Computed values

| formula | symmetry | system | method | remark | result |
|---|---|---|---|---|---|
| gas-phase dissociation AlMe3(SMe2)⁺ → AlMe2(SMe2)⁺ + CH3 | - | - | ωB97M-V//ωB97X-D3(BJ) | not checked against measurements | dissociation energy at 0 K 0.53 eV |
| amorphous HfO2 with 6.7 OH per nm² | - | C atom (bonded to O and 2 C; one of 2 alike) of intact adsorbed acetylacetone (enol), coverage 0.84 per nm² | r2SCAN on r2SCAN+rVV10 geometries | one small patch, and a learned potential made the glass; less sure, as electrons probably drifted into a level that the hole pulls down | Bader charge of C (with the core hole, counting its charge) -0.28 e; adsorbate's gain of Bader electrons with the core hole (which overstates the charge transfer) 0.23 |
| orthorhombic Sc₆Pb₅ | Ibam | r²SCAN geometry, c < a < b setting | PBEsol + Boltzmann transport with a constant mean free path | not checked against measurements | transverse orbital magnetoresistance Δρ/ρ (averaged over three axes, with field times mean free path at 100 T nm) 5.1 %; transverse orbital magnetoresistance Δρ/ρ (averaged over three axes, with field times mean free path at 1000 T nm) 110 %; longitudinal orbital magnetoresistance Δρ/ρ (averaged over three axes, with field times mean free path at 100 T nm) 2.1 %; longitudinal orbital magnetoresistance Δρ/ρ (averaged over three axes, with field times mean free path at 1000 T nm) 27 % |
| disordered A1 (fcc) phase of Ir₀.₇₅Rh₀.₂₅ | - | - | DFT-r2SCAN | - | mean Bader charge of Ir -0.03 e; mean Bader charge of Rh 0.10 e |
| bare TiN(100) | - | MoO2Cl2 adsorbed on a full inhibitor layer of acetylacetone (enol) (bound by Hacac → C5H7O2* + ½ H2; 3.4 per nm²), less one molecule per cell,, 1.78 nm² cell | transition-state theory on rev-vdW-DF2//r2SCAN+rVV10 | not checked against measurements; it binds more strongly between the inhibitors; the adsorbed precursor is ionized, so this holds only at about one per cell; with estimated vibrations | Arrhenius activation energy of molecular desorption (400 °C) 0.72 eV; log10 of the rate constant of molecular desorption in s⁻¹ (250 °C) 9.5; log10 of the rate constant of molecular desorption in s⁻¹ (400 °C) 11.1; log10 of the rate constant of molecular desorption in s⁻¹ (550 °C) 12.0 |
| gas-phase reaction Zn(OtBu)2 + H2S → Zn(OtBu)(SH) + tBuOH | - | - | ωB97M(2)//PBE0-D3(BJ) | not checked against measurements; the reactants first form a complex; the barrier from the reactants' complex may be much higher | activation enthalpy at 298 K (one step, from separated reactants) -13.8 kJ/mol |
| amorphous In-Ga-Zn-O (In:Ga:Zn = 1:3:6) | - | O atom (neighbours Zn at 1.86 Å (which has 4 O), Zn at 1.89 Å (3 O), Zn at 1.90 Å (4 O); 2.72 Å from the defect) at an O vacancy holding one H (charge 0; as H on metal; the missing O was bonded to 4 Zn; nearest metals Zn at 2.0 Å, Zn at 2.0 Å, Zn at 2.0 Å, Zn at 2.2 Å and Zn at 3.2 Å) | LAK on r2SCAN geometries | a learned potential made the glass; it may ionize in a larger cell; this form is never the stable one in HSE06 | net s spin on the atom (in its PAW sphere) 0.004 electrons; net p spin on the atom (in its PAW sphere) 0.045 electrons |
| amorphous In-Ga-Zn-O (In:Ga:Zn = 2:2:1) | - | H atom (neighbours Ga at 1.78 Å (which has 5 O), In at 2.02 Å (5 O); nearest O at 2.44 and 2.45 Å) at interstitial H (charge -1; as H on metal; nearest metals Ga at 1.8 Å, In at 2.0 Å, In at 2.7 Å, In at 3.0 Å and Ga at 3.0 Å) | LAK on r2SCAN geometries | such values missed their lab check, which had only other elements; a learned potential made the glass; usually not the lowest form at this charge; the sign means little, as η is near 1 | quadrupole coupling C_Q of ²H 0.035 MHz; field-gradient asymmetry η 1 |
| reaction W(N(CH3)2)2* → W(CH3NCH2)(N(CH3)2)* + H* on W(110) | - | - | rev-vdW-DF2 | this method missed its lab check | activation barrier from the adsorbed reactant 0.94 eV |
| a shorted capacitor of polar (Pca21) Hf0.5Zr0.5O2 (001) between CoSi2(110) electrodes | - | 8 cation planes thick, ordered alloy, fluorite-type CoSi2 strained to fit the film, abrupt single-domain model, polarization counted from cubic fluorite | r2SCAN+rVV10 | not checked against measurements | out-of-plane electric field in the film (negative if it opposes the polarization) 0.6 MV/cm |
| F_O in a-InGaZnO₄ (cooling rate 270 K/ps) | - | O site coordinated by two Ga (1.88, 2.22 Å) and two In (2.18, 2.30 Å) in the pristine host | DD-PBE0 | a learned potential made the glass; not checked against measurements; one site in one model; may include the glass's own relaxation; includes a lasting rearrangement of the glass | transition level below conduction band (+1/-1) 0.03 eV |
| cubic Mo (molybdenum) | Im3̄m | freestanding 0.46 nm (111) film, d = 5 ML, current parallel to [101̄], T = 300 K | RPBE on rescaled r2SCAN geometries | not checked against measurements; very sensitive to the Fermi level | ballistic conductance per width (Fermi level shifted by -0.2 eV) 3.99 G₀/nm; ballistic conductance per width (Fermi level shifted by -0.1 eV) 4.62 G₀/nm; ballistic conductance per width (Fermi level shifted by +0.1 eV) 1.02 G₀/nm; ballistic conductance per width (Fermi level shifted by +0.2 eV) 1.31 G₀/nm |
| (101̄0) face of AlN whose topmost Al atoms each carry one NH₂ and whose topmost N atoms each carry one H | - | band of the bend of NH bonded to Al and Hf (the lower in wavenumber of 2 such; one mode per cell) at the reacting site after the step N-H* + HfCl4 → N-HfCl3* + HCl, computational cell 0.9 nm² in area | rev-vdW-DF2 | the product may have lower forms | harmonic wavenumber 768 cm-1 |
| Ru monomer on Co(0001) with a quarter of the first-layer atoms replaced by Zr | - | - | RPBE | the added element's arrangement is assumed | distance to the nearest Co atom (at the easiest hop's saddle) 2.25 Å; height above the clean surface's outermost atom (at the easiest hop's saddle) 1.29 Å; Bader charge (at the easiest hop's saddle) -0.63 e; magnitude of its Hirshfeld spin moment (at the easiest hop's saddle) 1.35 μB |
| gaseous SiH3(NHMe) | - | name: (methylamino)silane | ωB97X-D3(BJ) | - | zero-point energy 2.168 eV |
| a-SiO₂ (4.1 OH/nm²) | - | reaction O-H* + Ru(dmpd)2 → O-Ru(dmpd)* + Hdmpd (Ru(dmpd)2 = bis(2,4-dimethylpentadienyl)ruthenium), 1.45 nm² supercell, gas pressure 10 Pa | transition-state theory on optB88-vdW//r2SCAN+rVV10 | not checked against measurements; one patch of a glass that a learned potential made; the slab has a lower form | Arrhenius activation energy of desorption of the gaseous product (250 °C) 1.52 eV; log10 of the rate constant of desorption of the gaseous product in s⁻¹ (250 °C) 5.0 |